{"formula": "kesterite-type CZTSe", "case": "point defect Na_Cu (site 2 of 2), 1 out of 10", "xc": "GAM", "calculated energy gap between occupied and unoccupied states [eV]": 0.015}
{"formula": "MnNi₅", "case": "(10-10) film, ~7 Å slab cut parallel to the {11-20} planes of the hexagonal parent structure", "xc": "DFT-PBEsol", "work function [eV]": 4.6}